Calculated properties

formula, space group, theory, result
Y4FeAu, "C2/c, #15", DFT (r2SCAN), minimum yttrium–iron bond distance d_min 2.85 Å; minimum yttrium–gold bond distance d_min 3.00 Å
C4H9N7, "P21/m, #11", r²SCAN+rVV10, minimum hydrogen–nitrogen bond distance d_min 1.02 Å; minimum carbon–hydrogen bond distance d_min 1.08 Å; minimum carbon–nitrogen bond distance d_min 1.32 Å; NN N–N separation 1.32 Å